DFT results

1. hexagonal boron nitride: r²SCAN+D4 ρ_calc 2.31 g/cc, ΔE vs. competing phases -1227 meV per atom; vs experimental value: density 2.25 g/cm³ (hexagonal, theoretical)
2. GaHo3O6 (space group Cmc21, No. 36): r2SCAN ρ_calc 8.43 g/cc, ΔE vs. competing phases 2 meV per atom